Simulation summary

Compound; Symmetry; System; Theory; Result; experimental value
MnFeGe2; P21; (001) surface, 14.1 Å film; PBE; "mean density of states in a window of roughly ±0.2 eV centred on EF 0.640 states/eV per atom; spin polarisation of the electronic states near the Fermi level -41.35 %; largest single-site spin moment (m_max) 2.474 Bohr magnetons"; -
MnAu2; I4/mmm; -; r2SCAN; "mean density of states in a window of roughly ±0.2 eV centred on EF 0.291 states/eV per atom; average Fermi velocity 9.064 10⁵ m/s; spin polarisation of the electronic states near the Fermi level -6.55 %; largest single-site spin moment (m_max) 4.079 Bohr magnetons"; ordered moment 3 μB (CaC2 type, for Mn)